| compound | symmetry | case | theory | remark | result |
|---|---|---|---|---|---|
| amorphous phase of In-Ga-Zn-O with 3:1:2 cation stoichiometry | - | O atom (of a hydroxyl; neighbours Zn at 2.00 Å (which has 4 O), In at 2.10 Å (5 O), Zn at 2.47 Å (4 O); H at 0.978 Å; 0.98 Å from the defect) at interstitial H (charge -1; as a hydroxyl; nearest metals In at 2.4 Å, In at 2.5 Å, Ga at 2.6 Å, Zn at 2.7 Å and Zn at 2.8 Å) | HSE06 ΔSCF on r2SCAN geometries | a learned potential made the glass; metals trap two of the electrons, and in HSE06 such forms are almost never as stable as charge +1; without the cell's charged background, about 0.2 eV higher per unit of positive charge | E<sub>B</sub>(O 1s) − ⟨E<sub>B</sub>(O 1s, defect-free film)⟩ 0.76 eV |
| amorphous InGaZnO4 | - | hydroxyl's O at interstitial H (charge +1) | LAK with a full core hole on r2SCAN geometries | such values missed their lab check; a learned potential made the glass; some sites aren't minima in HSE06; some sites include a lasting rearrangement of the glass | SD (1σ) of the shift in O K-edge XANES centroid energy over 61 sites 0.20 eV; site-averaged oxygen K-edge X-ray absorption centroid shift (4 sites bonded to 1 gallium and 1 zinc atoms, each referenced to the same atom without the defect) 0.86 eV; site-averaged oxygen K-edge X-ray absorption centroid shift (7 sites bonded to 1 gallium and 2 zinc atoms, each referenced to the same atom without the defect) 0.85 eV; site-averaged oxygen K-edge X-ray absorption centroid shift (6 sites bonded to 2 indium and 1 gallium atoms, each referenced to the same atom without the defect) 0.98 eV; site-averaged oxygen K-edge X-ray absorption centroid shift (4 sites bonded to 2 indium and 1 zinc atoms, each referenced to the same atom without the defect) 0.92 eV; shift of the centroid of the O K-edge absorption (relative to the same atom without the defect, mean over the 3 sites where it's bonded to 3 In) 0.88 eV |
| one extra Cu atom in carbon-doped silicon oxide (SiCOH) with a 1:3 methyl-to-Si ratio | - | Fermi energy at midgap | r2SCAN+rVV10 on r2SCAN geometries | not checked against measurements; the glass is a bond-switching model | lowest-energy charge state 1 e |
| amorphous Al2O3 with 7.2 OH per nm² | - | inhibitor layer of CF3C2H4SH (bound by CF3C2H4SH + OH* → C3H4SF3* + H2O), 1.11 nm² cell | optB88-vdW//r2SCAN+rVV10 | r2SCAN+rVV10 missed its lab check on layers' densities and losses; one patch of a glass that a learned potential made; the full layer is unfavourable at 200 °C and 100 Pa; the slab has a lower form | mean reaction energy of the molecules added between 1.8 and 2.7 per nm² 0.16 eV; mean reaction energy of the molecules added between 2.7 and 3.6 per nm² 0.33 eV |
| carbon (C) | Fd3̄m | substitutional Er atom, charge -1, no free-carrier scattering | PBEsol (partly with r2SCAN force constants) + T-matrix and Boltzmann transport | the same calculation in r2SCAN missed its lab check on dopants that give free carriers; from a small supercell, whose images affect the defect strongly | lattice thermal conductivity at 300 K for a defect concentration of 1 × 10¹⁷ cm⁻³ 2280 W/m·K; lattice thermal conductivity at 300 K for a defect concentration of 1 × 10¹⁸ cm⁻³ 2090 W/m·K; k<sub>L</sub> (300 K, defect conc. 1e19 cm⁻³) 1350 W/m·K; lattice thermal conductivity κ<sub>L</sub> (300 K, 1e20 defects/cm³) 364 W/m·K; lattice thermal conductivity at 300 K for a defect concentration of 1 × 10²¹ cm⁻³ 59.6 W/m·K |
| ferroelectric orthorhombic phase of ZrO<sub>2</sub> with 12.5% Si on cation sites, the dopants filling neighbouring cation layers perpendicular to [100] one after another | - | zero stress, Zr<sub>28</sub>Si<sub>4</sub>O<sub>64</sub> supercell, single domain, axis 1 ∥ long axis, axis 3 ∥ P (fluorite reference) | r2SCAN+rVV10 | functionals disagree widely | clamped-ion e33 0.48 C/m2; e33 (internal-strain contribution) -2.03 C/m2 |
| acac adsorbed on Rh(111) | - | acac: acetylacetonate | rev-vdW-DF2 | - | Bader charge on the adsorbate (net) -0.73 e; work function change upon adsorption at one adsorbate per 1.01 nm² -0.69 eV; highest unscaled harmonic adsorbate frequency ω<sub>max</sub> 3033 1/cm |
| Zn-site-doped ZnO (P63mc, [La]/([La]+[Zn]) = 6.25%, N_La = 2.6×10²¹ cm⁻³) | - | periodic dopants in the neutral charge state, lattice vectors of the r2SCAN-relaxed undoped host, spin-orbit effects omitted | LAK on r2SCAN geometries | the same calculation in HSE06 missed its lab check | computed doped-minus-undoped band gap difference using the host-like band edges 0.044 eV |
| clean Si(100)-p(2×2) surface with asymmetric dimers | - | Xe atom (no bond to the surface) of reacted XeF2 (split into Xe (with no bond to the surface) and 2 × F (on Si)), surface concentration Γ = 0.85 nm⁻² | PBEsol ΔSCF on r2SCAN+rVV10 geometries | its lab check passed, but had no case like this; other products may be lower | Xe 3d5/2 XPS binding energy referred to the vacuum level of the surface before adsorption and calibrated to a single measured peak 675.27 eV |
| I transfer from adsorbed SiI<sub>3</sub>OC(CH<sub>3</sub>)(CHC(CH<sub>3</sub>)(O)) to the Si-terminated PtSi(011) surface (lattice constants b < a < c) to give SiI<sub>2</sub>OC(CH<sub>3</sub>)(CHC(CH<sub>3</sub>)(O))* and I* | - | - | harmonic transition-state theory on r2SCAN+rVV10//rev-vdW-DF2 | the same calculation in rev-vdW-DF2 missed its lab check on barriers; a lower, chelated state may have been missed; the barrier may be too low, as DFT didn't follow the whole path | log10 k<sub>f</sub>(200 °C) in s⁻¹ 11.9; log10 k<sub>f</sub>(300 °C) in s⁻¹ 12.1; log10 k<sub>f</sub>(400 °C) in s⁻¹ 12.2 |
| 4H-silicon carbide | P6<sub>3</sub>mc, no. 186 | complex of titanium incorporated on the silicon sublattice and a carbon vacancy (TiSi–VC), 4H polytype, charge +1, spin 1/2, on the hexagonal site of C and the quasi-cubic site of Si, about Cs symmetry, nucleus: Si with 4 C at 1.89 to 1.91 Å, 3.37 Å from the atom with the most spin | DD-PBE0 on HSE06 geometries | - | net spin within the atom's Voronoi cell 0.004 electrons |
| gaseous Mg(EtCp) | - | name: (ethylcyclopentadienyl)magnesium | r2SCAN-D4//ωB97X-D3(BJ) | not checked against measurements | vertical IP 6.69 eV; first adiabatic ionization energy 6.45 eV; vertical electron affinity (VEA) 0.61 eV; adiabatic electron affinity 0.87 eV; VDE of the anion 1.14 eV |
| Si–N bond-breaking reaction between H<sub>3</sub>PO<sub>4</sub> and Si(NH<sub>2</sub>)<sub>3</sub>-NH<sub>2</sub> (silicon nitride in the cluster approximation) under aqueous conditions | - | explicit solvation by 3 further H2O, 1 mol dm⁻³ etchant, by an associative mechanism | B3LYP-D4/C-PCM | this method missed its lab check; ωB97M-V's Si-N barriers are far below those from measured etch rates | rise in G at 25 °C evaluated between the same two points as the ωB97M-V barrier 50.6 kJ mol⁻¹ |
| CH3NCH2 adsorbed on Si-terminated Mo3Si(110) | - | - | rev-vdW-DF2 | - | nearest-neighbour C_ads–Mo_surf distance 2.26 Å; nearest-neighbour N_ads–Si_surf distance 1.83 Å; nearest-neighbour N_ads–Mo_surf distance 2.27 Å; carbon–hydrogen bond length in the adsorbate 1.10 Å; largest C-N bond length inside the adsorbate 1.49 Å |
| In<sub>2</sub>O<sub>3</sub> (cubic, Ia-3) with 6.25% Mo occupancy of the In sublattice (1.9×10²¹ cm⁻³) | - | ordered neutral dopants, site CN = 6 (O neighbors), undoped-host lattice (r2SCAN), site sym. -3, w/o SOC | LAK on r2SCAN geometries | not checked against measurements; another form is close in energy, and other methods may prefer it; one dopant per cell can't show mixed charge states; dopant states pin the Fermi level, so the carrier count is an estimate | free-electron density normalized to the dopant density (n/N<sub>dop</sub>) 0.06 |
| clean monoclinic ZrO<sub>2</sub>(-111) slab | - | surface Zr atom (bonded to 6 O, and to O of the adsorbate; 0.8 Å below the adsorbate-free surface's top heavy atom; one of 2 alike) beside reacted H2O2 (split into HO2 (on Zr) and H (on O)), surface concentration Γ = 0.75 nm⁻² | r2SCAN+rVV10 | other products may be lower | shortest Zr–O bond length 1.98 Å; longest Zr–O bond length 2.38 Å; Zr–O bond length to the adsorbate 2.38 Å |